First-principles data

A Ga atom (bonded to 4 O; 3.04 Å from the defect) at an O vacancy (charge 0; the missing O was bonded to 2 In and 1 Ga; nearest metals In at 1.8 Å, In at 2.3 Å, Ga at 3.0 Å, Ga at 3.1 Å and Ga at 3.3 Å) in indium gallium oxide (amorphous, 1 In per 1 Ga) was studied in r²SCAN (remark: such values missed their lab check; a learned potential made the glass; the sign means little, as η is near 1), where its gallium-71 quadrupolar coupling C_Q equals -12.3 MHz and its asymmetry η_Q of the quadrupole coupling tensor equals 0.90.

Within r²SCAN, a Ga atom (bonded to 5 O at 1.84 to 2.10 Å) in indium gallium oxide (amorphous, 1 In per 5 Ga) (quenched, defect-free, sample ID 1) (remark: such values missed their lab check; a learned potential made the glass) is found to have a gallium-71 quadrupolar coupling C_Q of -17.1 MHz and an asymmetry η_Q of the quadrupole coupling tensor of 0.43.

Within r²SCAN, a Ga atom (with a share of the trapped electrons; neighbours O at 1.84, 1.93 and 2.00 Å; nearest metal Zn at 2.55 Å; 1.54 Å from the defect) at an O vacancy (charge 0; the missing O was bonded to 2 Ga and 2 Zn; nearest metals Ga at 1.5 Å, Zn at 1.8 Å, Zn at 1.9 Å, Ga at 2.4 Å and Zn at 3.5 Å) in melt-quenched amorphous InGaZnO4 (quench rate 3 K/ps) (remark: such values missed their lab check; a learned potential made the glass) is found to have a gallium-71 quadrupolar coupling C_Q of -18.0 MHz and an asymmetry η_Q of the quadrupole coupling tensor of 0.80.

A Ga atom (bonded to 4 O; 3.05 Å from the defect) at an O vacancy holding one H (charge -1; as H on metal; the missing O was bonded to 1 Ga and 3 Zn; nearest metals Zn at 1.5 Å, Zn at 1.6 Å, Zn at 1.8 Å, Zn at 2.0 Å and Zn at 3.3 Å) in gallium zinc oxide (amorphous, 1 Ga per 2 Zn) was studied in r²SCAN (remark: such values missed their lab check; a learned potential made the glass; metals trap two of the electrons, and in HSE06 such forms are almost never as stable as charge +1), where its gallium-71 quadrupolar coupling C_Q equals 17.5 MHz and its asymmetry η_Q of the quadrupole coupling tensor equals 0.68.

Within r²SCAN, a Ga atom (bonded to 5 O; 3.55 Å from the defect) at an O vacancy (charge +2; the missing O was bonded to 4 Ga; nearest metals Ga at 2.1 Å, Ga at 2.2 Å, Ga at 2.3 Å, Ga at 2.4 Å and Ga at 3.3 Å) in amorphous Ga2O3 (remark: such values missed their lab check; a learned potential made the glass) is found to have a gallium-71 quadrupolar coupling C_Q of 9.9 MHz and an asymmetry η_Q of the quadrupole coupling tensor of 0.45.

A Ga atom (bonded to 4 O at 1.82 to 1.93 Å) in amorphous In-Ga-Zn-O (In:Ga:Zn = 1:3:2) (quenched, defect-free, sample ID 4) was studied in HSE06 on r2SCAN geometries (remark: such values missed their lab check; a learned potential made the glass), where its gallium-71 quadrupolar coupling C_Q equals 20.8 MHz.

A Ga atom (bonded to 4 O; to 5 O without the defect; 2.49 Å from the defect) at an O vacancy (charge 0; the missing O was bonded to 2 In, 1 Ga and 1 Zn; nearest metals Zn at 1.5 Å, In at 1.9 Å, Ga at 2.5 Å, In at 2.6 Å and Zn at 3.1 Å) in amorphous In-Ga-Zn-O (In:Ga:Zn = 2:1:2) was studied in HSE06 on r2SCAN geometries (remark: such values missed their lab check; a learned potential made the glass), where its gallium-71 quadrupolar coupling C_Q equals -26.6 MHz.

Within HSE06 on r2SCAN geometries, a Ga atom (bonded to 4 O; 3.84 Å from the defect) at an O vacancy holding one H (charge -1; as H on metal; the missing O was bonded to 1 In and 2 Ga; nearest metals In at 1.6 Å, Ga at 1.7 Å, Ga at 2.0 Å, Zn at 3.4 Å and In at 3.8 Å) in amorphous In-Ga-Zn-O (In:Ga:Zn = 1:2:1) (remark: such values missed their lab check; a learned potential made the glass; metals trap two of the electrons, and in HSE06 such forms are almost never as stable as charge +1) is found to have a gallium-71 quadrupolar coupling C_Q of 19.6 MHz.

A Ga atom (bonded to 4 O at 1.82 to 1.88 Å) in amorphous In-Ga-Zn-O (In:Ga:Zn = 1:1:2) (quenched, defect-free, sample ID 6) was studied in r²SCAN (remark: such values missed their lab check; a learned potential made the glass), where its gallium-71 quadrupolar coupling C_Q equals -13.1 MHz and its asymmetry η_Q of the quadrupole coupling tensor equals 0.42.

Within LAK on r2SCAN geometries, a Ga atom (bonded to 4 O; 3.73 Å from the defect) at interstitial H (charge -1; as H on metal; nearest metals In at 1.8 Å, In at 2.0 Å, Ga at 2.8 Å, In at 3.0 Å and Ga at 3.7 Å) in amorphous In-Ga oxide (In:Ga = 3:1) (remark: such values missed their lab check; a learned potential made the glass; usually not the lowest form at this charge) is found to have a gallium-71 quadrupolar coupling C_Q of -14.7 MHz.

Within r2SCAN with semicore states, a Ga atom (bonded to 4 O at 1.79 to 1.91 Å) in amorphous In-Ga-Zn-O (In:Ga:Zn = 1:3:6) (quenched, defect-free, sample ID 4) (remark: such values missed their lab check; a learned potential made the glass) is found to have a gallium-71 quadrupolar coupling C_Q of -19.8 MHz.

Within r²SCAN, a Ga atom (bonded to 4 O at 1.77 to 1.86 Å) in amorphous In-Ga-Zn oxide (In:Ga:Zn = 2:3:1) (defect-free, quenched sample 2) (remark: such values missed their lab check; a learned potential made the glass; the sign means little, as η is near 1) is found to have a gallium-71 quadrupolar coupling C_Q of 14.1 MHz and an asymmetry η_Q of the quadrupole coupling tensor of 0.94.

Within LAK on r2SCAN geometries, a Ga atom (bonded to 4 O; 3.51 Å from the defect) at interstitial H (charge -1; as H on metal; nearest metals In at 1.7 Å, In at 3.1 Å, In at 3.2 Å, Ga at 3.4 Å and Ga at 3.5 Å) in amorphous In-Ga-Zn-O (In:Ga:Zn = 2:2:1) (remark: such values missed their lab check; a learned potential made the glass; usually not the lowest form at this charge; includes a lasting rearrangement of the glass) is found to have a gallium-71 quadrupolar coupling C_Q of -12.7 MHz.